1. Bi2Si2O7 (space group Fd-3m): MACE-MPA-0 (machine-learned potential) (remark: without LO-TO splitting) highest optical phonon frequency at Γ 676 1/cm